Calculated properties

We ran r2SCAN+rVV10 on a free-standing (100) film of 6 cation layers cut from polar orthorhombic (Pca21) ZrO2 (polar axis c, with 1 NH3 taken up on each face per 26 Å² cell) (remark: not checked against measurements) and found that its effective coordination number in cation layer 1 (counted from the surface, mean of both faces) is 6.1, its effective coordination number in cation layer 2 (counted from the surface, mean of both faces) is 6.6 and its effective coordination number in cation layer 3 (counted from the surface, mean of both faces) is 6.7.

We ran r2SCAN+rVV10 on an isolated slab with 2 metal-atom layers built from bulk ferroelectric Pca21 HfO2 in the (111) orientation (c is the polar axis, no adsorbates, in-plane lattice allowed to relax, areas and surface polarity labels refer to the as-cut slab) (remark: not checked against measurements; the film left that phase as it relaxed, and what it became depends on the search) and found that its effective coordination number in cation layer 1 (counted from the polarization's positive face) is 6.6 and its effective coordination number in cation layer 2 (counted from the polarization's positive face) is 6.6.

We ran r2SCAN+rVV10 on a substrate-free Hf0.5Zr0.5O2 film 8 cation layers thick, cut parallel to the (112) plane of the tetragonal P42/nmc crystal (indexed on a 3.6 × 3.6 × 5.2 Å cell, Hf and Zr in alternate planes, in-plane lattice relaxed, with areas as cut, bare) (remark: not checked against measurements; the film left that phase as it relaxed, and what it became depends on the search) and found that its effective coordination number in cation layer 1 (counted from the surface, mean of both faces) is 5.3, its effective coordination number in cation layer 2 (counted from the surface, mean of both faces) is 6.6, its effective coordination number in cation layer 3 (counted from the surface, mean of both faces) is 6.8 and its effective coordination number in cation layer 4 (counted from the surface, mean of both faces) is 6.8.